{"compound": "HfO₄Zn₂", "space_group": "Pbam", "system": "(010) face, 4.8 Å film", "method": "HSE06", "ionisation energy [eV]": 6.9}
{"compound": "zinc-blende PoZn", "system": "(110) face, 20.0 Å film", "method": "HISS", "calculated band gap [eV]": 1.3}
{"compound": "In5N3As2", "space_group": "R-3m", "system": "(11-20) surface, 5.2 Å film", "method": "HSE12s", "remark": "doubtful: this k-mesh is coarse for a metal", "electron affinity [eV]": 3.8}
{"compound": "InNb", "space_group": "I4/mmm", "system": "neutral Nᵢ defect, 24-atom cell, Nb-rich", "method": "PBEsol", "E_f [eV]": -0.8}
{"compound": "Bi₂CuTi₄", "space_group": "I4/mcm", "system": "(101) face, 10.9 Å film", "method": "optPBE-vdW", "electronic density of states near the Fermi level (within about 0.2 eV) [states/eV per atom]": 1.387}
{"compound": "Ge₂N₄Sn", "space_group": "I-42d", "system": "In(Sn) defect, 1 in 4", "method": "HSE06", "calculated largest energy gap near the Fermi level [eV]": 2.041, "calculated occupied-unoccupied gap [eV]": 0.000, "total magnetic moment per cell [μ_B]": 1, "maximum local spin moment [μ_B]": 0.089}
{"compound": "Sc₆SiSn₂Zn₆", "space_group": "C2/m", "method": "r²SCAN", "ΔE_f [eV atom⁻¹]": -0.5}
{"compound": "AuKTe₂", "space_group": "P4/mbm", "method": "GW (G0W0 from r2SCAN)", "calculated largest energy gap near the Fermi level [eV]": 1.695, "calculated occupied-unoccupied gap [eV]": 1.695}
{"compound": "NbPt₁₂Zn₃", "space_group": "P4/mmm", "system": "Ag(Pt) defect (site 1 of 5), 1 in 24", "method": "N12", "electronic density of states near the Fermi level (within about 0.4 eV) [states/eV per atom]": 0.664}
{"compound": "Se₈SnTi₂Zr", "system": "neutral V(Ti) defect in a sheet, 24-atom cell", "method": "mTASK", "electron affinity [eV]": 5.2}
{"compound": "Ag₅Ge₂O₆", "space_group": "P-31m", "system": "neutral V(Ag) defect (10-fold site), 39-atom cell, from the pure elements", "method": "HSE06", "remark": "doubtful: it includes the strain energy of another functional's geometry", "E_f [eV]": -0.8}
{"compound": "ordered Sn₀.₆Ge₀.₁Si₀.₃", "space_group": "R3m", "system": "neutral V(Si) defect (next to 3 Si and 1 Sn), 30-atom cell, from the pure elements", "method": "vdW-DF2", "remark": "doubtful: it includes the strain energy of another functional's geometry", "E_f [eV]": 0.5}
{"compound": "Sr2CuO3", "space_group": "Immm", "system": "H substituting for O (next to 2 Cu), 16.7% H", "method": "HISS", "electronic density of states near the Fermi level (within about 0.4 eV) [states/eV per atom]": 0.147}
{"compound": "AuBa₆Ni", "space_group": "P-31c", "system": "(11-20) face, 7.7 Å film", "method": "PBEsol", "electronic density of states near the Fermi level (within about 0.2 eV) [states/eV per atom]": 1.006}
{"compound": "AuBa₂BrO₂", "space_group": "R-3m", "system": "(11-20) face, 6.4 Å film", "method": "r²SCAN", "surface formation energy [J/m^2]": 0.5}
{"compound": "ordered Ta₀.₅Nb₀.₅C", "space_group": "R3m", "system": "(11-20) face, 6.2 Å film", "method": "HSE12s+SOC", "calculated band gap [eV]": 0.0}
{"compound": "AgAlS2", "space_group": "No. 156", "system": "aluminum-site bismuth, 1 out of 9", "method": "PBEsol", "substitutional energy [eV]": 2.5}
{"compound": "La₆N₂Sn₃", "space_group": "I4/mmm", "method": "HSE06", "remark": "doubtful: it includes the strain energy of another functional's geometry", "ΔE_f [eV atom⁻¹]": -1.1}
{"compound": "ordered Ag₂Zn₀.₅Cd₀.₅AlTe₄", "space_group": "C2", "method": "r²SCAN", "calculated band gap [eV]": 0.0}
{"compound": "As₂Cu₃O₈", "space_group": "P-1", "system": "Si(As) defect, 1 in 4", "method": "r2SCAN+rVV10", "remark": "not the ground state", "total magnetic moment per cell [μ_B]": 5, "maximum local spin moment [μ_B]": 0.721}
{"compound": "Pt₂Sn₃", "space_group": "P6₃/mmc", "system": "Ag(Sn) defect (10-fold site), 16.7% Ag", "method": "r2SCAN+D3(BJ)", "electronic density of states near the Fermi level (within about 0.4 eV) [states/eV per atom]": 0.320}
{"compound": "AuPS₂", "space_group": "Pm", "system": "nanosheet, 3 layers", "method": "MS-PBEl", "remark": "doubtful", "electron affinity [eV]": 3.7}
{"compound": "Cd4SSe2Te", "space_group": "Amm2", "system": "N substituting for S, 1 in 4", "method": "HSE06", "calculated largest energy gap near the Fermi level [eV]": 0.792, "calculated occupied-unoccupied gap [eV]": 0.000}
{"compound": "Rb₂SnSrTe₄", "space_group": "I-42m", "system": "(001) face, 19.9 Å film", "method": "WC", "remark": "doubtful: it includes the strain energy of another functional's geometry", "surface formation energy [J/m^2]": 0.4}
{"compound": "AgF₄Sc", "space_group": "P2₁/c", "system": "(010) face, 12.9 Å film", "method": "HISS", "remark": "doubtful: it includes the strain energy of another functional's geometry", "surface formation energy [J/m^2]": 0.6}
{"compound": "BeZn3Se4", "space_group": "I-42m", "system": "(100) surface, 8.3 Å film", "method": "HSEsol", "ionisation energy [eV]": 6.5}
{"compound": "SrTaF7", "space_group": "P21/m", "system": "(010) surface, 3.6 Å film", "method": "LDA", "remark": "doubtful: it includes the strain energy of another functional's geometry", "surface formation energy [J/m^2]": 0.5}
{"compound": "TaAlSi", "space_group": "P3212", "system": "(0001) surface, 11.2 Å film", "method": "WC", "work function [eV]": 4.2}
{"compound": "ordered Hg₀.₄Zn₀.₆Se₀.₆Te₀.₄", "space_group": "Cm", "method": "r²SCAN", "ΔE_f [eV atom⁻¹]": -0.5}
{"compound": "Ba2Pt2Al", "space_group": "R-3m", "system": "(11-20) surface, 8.7 Å film", "method": "PET-MAD-S 1.6 (machine-learned potential)", "surface formation energy [J/m^2]": 0.7}
{"compound": "GaNiPt", "space_group": "C2/m", "method": "PBEsol", "ΔE_f [eV atom⁻¹]": -0.5}
{"compound": "CaLa₂P", "space_group": "R-3m", "method": "r2SCAN+SOC", "volume per atom [Å3/atom]": 38}